Calculated properties

1. GaGe2SbTe6 (P1): HSE06 hybrid DFT theoretical band-gap energy 0.82 eV